DFT results

RPBE//r2SCAN+rVV10 predicts that the ligand transfer F* + AlH(CH3)2 → H* + AlF(CH3)2, which hands H to a top Si atom (originally bonded to 3 O and 1 F) on F-covered amorphous SiO$_2$ (4.1 F atoms/nm²) (1.45 nm² supercell) (remark: not checked against measurements; one patch of a glass that a learned potential made; the surface is metastable, as it has a lower form) has an adsorption energy before reaction (negative if bound) of 0.05 eV, a reaction energy (from the separated reactants to the separated products) of -0.60 eV, a reaction energy (from the separated reactants to the adsorbed products, before desorption) of -0.43 eV and a desorption energy of the gaseous product of -0.18 eV.